DFT results

Within HSE06 hybrid DFT, Ga₃AlP₄ [R3m] is found to have a calculated minimum direct band gap of 2.700 eV.
Within DFT-LDA, InGa₃P₂Sb₂ [P4̄m2] is found to have a frequency of the lowest Γ-point optical mode (negative values denote imaginary frequencies) of 48.63 cm-1.
Within MS-PBEl, TaNbCu₃In₃ [P4mm] is found to have an electronic DOS in a window of about ±0.2 eV centered on the Fermi energy of 0.491 states/eV per atom.
CuRuCo₄Ni₄ [P2/m] was studied in DFT (PBEsol), where its net spin moment equals 0.9 μB per atom.
Ag₂AlGaS₄ [I4̄] was studied in PET-OMAD-S (machine-learned potential) (remark: without LO-TO splitting), where its highest-frequency Γ mode without LO–TO splitting equals 421 cm-1.
CdZnSe₂ [R3m] (-2% equibiaxial strain in (0001)) was studied in vdW-DF2, where its cell volume per atom equals 28 A^3/atom.
Within MACE-MPA-0 (machine-learned potential), Ca4Bi6O13 [Amm2] is found to have a ΔEf of -2.0 eV per atom.
Within MS-B86bl, Ag2SbGaO4 [P-3m1] is found to have a ΔEf of -0.7 eV per atom.
W₂SeSTe₂ [P1] was studied in DFT-LDA (remark: doubtful: it includes the strain energy of another functional's geometry), where its ΔEf equals -0.4 eV per atom.
K₃RbGe₂As₄ [Cm] was studied in AM05 (remark: doubtful: it includes the strain energy of another functional's geometry), where its ΔEf equals -0.4 eV per atom.
Within SevenNet-l3i5 (machine-learned potential), BaCdOS [P6₃mc] (remark: without LO-TO splitting) is found to have a highest-frequency Γ mode without LO–TO splitting of 486 cm-1.
Within EAM (force field), CsCl-type NiAl (uniaxially strained by +2% along [110], zero transverse strain) (remark: without LO-TO splitting) is found to have a highest-frequency Γ mode without LO–TO splitting of 325 cm-1.